{"formula": "orthorhombic La2Ni8P", "sg": "Amm2", "xc": "r²SCAN", "volume [Å³ per atom]": 14.4}